crystal & space group & system & theory & remark & result \\
\hline
CdSnSeTe & No. 156 & - & r²SCAN & - & cell volume per atom 34 A^3/atom \\
SiC & Pmm2 & +2.4% biaxial strain in the (010) plane & GGA-PBEsol & - & density of states within about 0.2 eV of the Fermi energy 0.147 states/eV per atom \\
HfTi & No. 8 & - & GGA-PBEsol & - & E$_{f}$ 0.0 eV/atom \\
TaSi$_{4}$C$_{5}$ & No. 160 & - & GFN1-xTB (tight binding) & - & cell volume per atom 12 A^3/atom \\
Na$_{2}$SO & No. 157 & -1% biaxial strain in the (0001) plane & GGA-PBE & - & calculated smallest direct gap 1.508 eV \\
Cd$_{2}$SSe & No. 160 & - & HSE06@PBE & - & calculated smallest direct gap 1.403 eV \\
C$_{3}$Si & No. 156 & +3.6% shear strain between [0001] and [1-100] & GGA-PBEsol & - & minimum optical phonon frequency ω$_{min}$ at the Γ point (imaginary modes negative) 316.5 cm⁻¹; direction-averaged optical dielectric constant 7.351; isotropically averaged refractive index n(λ → ∞) 2.711 \\
Mg3Cd3S4Se2 & Cm & +1.12% shear strain between [010] and [001] & GGA-PBEsol & - & mean NN distance 2.643 Å; shortest Se–X distance (X in the first shell) 2.700 Å; longest center-to-vertex distance in the Se coordination polyhedron 2.783 Å \\
Li3Fe3MnO8 & R-3m & - & PBE+U & - & lattice parameter along the a axis 5.934 Å; length of lattice vector c 14.68 Å \\
HfV3N4 & Pm-3m & - & PET-OMAD-S (machine-learned potential) & - & Hill shear modulus 163.5 GPa; Young's modulus E in the Hill approximation 420.6 GPa; C$_{11}$ 645.6 GPa; C$_{12}$ 169.4 GPa; C$_{44}$ 126.6 GPa \\
AlB$_{3}$N$_{4}$ & No. 215 & +1.5% uniaxial strain along [111] & GGA-PBE & - & strain energy per atom 3.043 meV/atom; uniaxial normal stress (compression negative) 9.329 GPa \\
Al4P2BiSb & Pmm2 & -2.4% uniaxial strain along [010] & PBE+D3(BJ) & doubtful: so small a gap may close between the k-points & calculated band-gap energy 0.1 eV \\
Ge$_{2}$SSe$_{3}$ & No. 5 & - & PW91 & doubtful: it includes the strain energy of another functional's geometry & E$_{f}$ -0.3 eV/atom \\
Al$_{3}$AsSb$_{2}$ & No. 44 & - & GGA-PBE & - & longest center-to-vertex distance in the Sb coordination polyhedron 2.696 Å \\
In$_{2}$GaAlO$_{6}$ & No. 187 & - & GGA-PBEsol & - & D$_{calc}$ 6.230 g/cm3; mean NN distance 1.964 Å; lattice parameter along the a axis 3.293 Å; length of lattice vector c 11.98 Å; In-site bond length averaged over the 6 nearest neighbours 2.183 Å \\
In$_{2}$Ga$_{2}$NSb$_{3}$ & No. 160 & - & r²SCAN & - & E$_{f}$ 0.1 eV/atom \\